Calculated properties

DFT (PBEsol) gives orthorhombic PbF$_{2}$ a hole mass (harmonic mean over directions) of 1.643 m_e. WC predicts that cubic CaRbBr$_{3}$ (space group Pm$\bar{3}$m) has a hole mass (harmonic mean over directions) of 1.320 m_e. DFT (PBEsol) gives orthorhombic ZrHf$_{3}$O$_{8}$ (space group Amm2) (under uniaxial strain of -0.8% in the [100] direction) (remark: doubtful) a hole mass (harmonic mean over directions) of 1.168 m_e. DFT (PBE) gives orthorhombic CdPbSe$_{2}$ (space group Pmn2$_{1}$) a hole mass (harmonic mean over directions) of 0.535 m_e. DFT (PBEsol) predicts that tetragonal ZrTiBa$_{2}$O$_{6}$ (space group P4/mmm) (under uniaxial strain of -2% in the [100] direction) (remark: doubtful) has a hole mass (harmonic mean over directions) of 1.246 m_e. DFT (PBE) predicts that monoclinic BiNaO$_{2}$ (space group C2/c) (under uniaxial strain of +0.75% in the [001] direction) has a hole mass (harmonic mean over directions) of 0.673 m_e, an energy relative to the unstrained cell of 0.288 meV/atom and a uniaxial stress, positive in tension of 0.886 GPa. DFT (PBEsol) gives orthorhombic AlNa$_{3}$SiSe (space group Ima2) a hole mass (harmonic mean over directions) of 0.879 m_e. DFT (PBEsol) predicts that K2NiF4-type SnSr$_{2}$O$_{4}$ (space group I4/mmm) ((001) plane strained biaxially by +1%) has a hole mass (harmonic mean over directions) of 1.323 m_e, an energy relative to the unstrained cell of 1.770 meV/atom and a mean in-plane stress, positive in tension of 2.100 GPa. DFT (PBE) gives monoclinic Li$_{6}$F$_{5}$Br (space group P2/m) (at 2 gigapascals) (remark: doubtful) a hole mass (harmonic mean over directions) of 0.565 m_e. DFT (PBEsol) predicts that orthorhombic Zr$_{2}$Pb$_{4}$Sb$_{2}$O$_{13}$ (space group Imm2) (at 3 gigapascals) (remark: doubtful) has a hole mass (harmonic mean over directions) of 0.859 m_e. r2SCAN+rVV10 predicts that tetragonal Pb$_{4}$BeSSe$_{4}$ (space group I4mm) has a hole mass (harmonic mean over directions) of 0.406 m_e. mBJ predicts that orthorhombic Ti$_{2}$ZrHfO$_{8}$ (space group C222) (under uniaxial strain of -1.5% in the [010] direction) (remark: doubtful) has a hole mass (harmonic mean over directions) of 2.977 m_e.